DFT results

Lu4SnN2S [P-6m2] was studied in r2SCAN+SOC, where its density of states within about 0.2 eV of the Fermi level equals 0.272 states/eV per atom.

Within LAK, Nb<sub>2</sub>TaMo<sub>2</sub> [I4/mmm] is found to have a density of states within about 0.2 eV of the Fermi level of 0.832 states/eV per atom.

TaV<sub>2</sub>N [C2/m] was studied in r2SCAN+SOC, where its density of states within about 0.2 eV of the Fermi level equals 0.504 states/eV per atom and its mean Fermi velocity equals 3.380 10⁵ m/s.

Mo<sub>2</sub>AlRh [Cmmm] (in the Mo<sub>2</sub>IrRh lattice) was studied in PBEsol, where its density of states within about 0.2 eV of the Fermi level equals 0.770 states/eV per atom, its mean Fermi velocity equals 3.669 10⁵ m/s, its Drude plasma energy (mean over directions) equals 5.475 eV and its resistivity times mean free path, ρλ (mean over directions) equals 8.842 10⁻¹⁶ Ω m².

Sn<sub>4</sub>MgS<sub>5</sub> [R-3m] (in the Pb<sub>4</sub>MgS<sub>5</sub> lattice) was studied in optB86b-vdW, where its density of states within about 0.2 eV of the Fermi level equals 0.023 states/eV per atom.

CuO [P4<sub>2</sub>/mmc] was studied in rSCAN, where its density of states within about 0.2 eV of the Fermi level equals 0.535 states/eV per atom and its mean Fermi velocity equals 3.090 10⁵ m/s.

Zr<sub>5</sub>Hg [P4/mmm] was studied in MS-PBEl, where its density of states within about 0.2 eV of the Fermi level equals 1.175 states/eV per atom.

Within optB86b-vdW, TaIrCu [Imm2] is found to have a density of states within about 0.2 eV of the Fermi level of 0.535 states/eV per atom and a mean Fermi velocity of 4.643 10⁵ m/s.

Within PBEsol+D3(BJ), Ba<sub>2</sub>CuAuO<sub>4</sub> [P4/mmm] (biaxially strained by -1% in the (100) plane) is found to have a density of states within about 0.2 eV of the Fermi level of 0.708 states/eV per atom and a largest spin moment on one atom of 0.000 μB.

Within r2SCAN, FeCu<sub>2</sub>Ga<sub>4</sub> [I4/mmm] (biaxially strained by -1% in the (100) plane) is found to have a density of states within about 0.2 eV of the Fermi level of 0.452 states/eV per atom, an energy relative to the unstrained cell of 2.349 meV/atom and a mean in-plane stress, positive in tension of -2.705 GPa.

LaIr<sub>5</sub>Al<sub>2</sub> [I4/mmm] was studied in r2SCAN, where its density of states within about 0.2 eV of the Fermi level equals 0.502 states/eV per atom.

Sc2PN [P4/mmm] (at 4.5 GPa) was studied in HSE06, where its density of states within about 0.2 eV of the Fermi level equals 0.040 states/eV per atom.

CrNi<sub>2</sub>Ag [P4/mmm] was studied in LDA, where its density of states within about 0.2 eV of the Fermi level equals 0.891 states/eV per atom and its mean Fermi velocity equals 3.332 10⁵ m/s.

W<sub>4</sub>Ru [I4/mmm] (in the W<sub>4</sub>Ag lattice) was studied in r2SCAN, where its density of states within about 0.2 eV of the Fermi level equals 1.110 states/eV per atom, its Drude plasma energy (mean over directions) equals 5.618 eV, its Drude plasma energy (in the basal plane) equals 5.647 eV, its Drude plasma energy (along c) equals 5.559 eV, its resistivity times mean free path, ρλ (mean over directions) equals 7.354 10⁻¹⁶ Ω m² and its resistivity times mean free path, ρλ (in the basal plane) equals 7.212 10⁻¹⁶ Ω m².

Within HSE06, ScAgZnAl [F-43m] (+1% biaxial strain in the (001) plane) (remark: doubtful: the average over energy may be far from the value at the Fermi level itself, and can even change the other way) is found to have a density of states within about 0.2 eV of the Fermi level of 0.269 states/eV per atom.

Within TM, rock-salt InTe (biaxially strained by +2.4% in the (111) plane) is found to have a density of states within about 0.2 eV of the Fermi level of 0.477 states/eV per atom, a mean Fermi velocity of 9.397 10⁵ m/s and a mean in-plane stress, positive in tension of 1.048 GPa.